Task: estimate the r2SCAN meta-GGA result for YCu6Ga6 in Immm.
Answer: net magnetic moment μ 0.0 Bohr magnetons per atom